At the HISS+SOC level, Ir₇Ti [Fm3̄m] shows a volume of 14 Å³ per atom.